Calculated properties

Compound	Symmetry	Case	Theory	Electron affinity (EA) [eV]	measured
h-BN	-	2D slab, 3 layers	rMGGAC	0.81	BN (cubic, F-43m): electron affinity -0.3 eV
Ga2Si2O7	C2/m	(110) surface, 14.5 Å film	GGA-PBEsol	4.88	-
ordered Ga$_{0.5}$Al$_{0.5}$N(010) surface	No. 33	9.4 Å film	GGA-PBEsol	3.49	-
Ge2SeTe	R3m	(11-20) surface, 8.2 Å film	GGA-PBEsol	4.16	-